Q: What does r²SCAN+SOC give for a Ga_Ge center (site 2 of 4) in SnGe5 (C222_1, #20) (1 in 20)?
A: The density of states within about 0.4 eV of the Fermi level is 0.145 states/eV per atom.

Q: What does TM give for As substituting for Ge in La2Cu2GeSn (P-6m2) (1 in 4)?
A: The density of states within about 0.4 eV of the Fermi level is 0.605 states/eV per atom.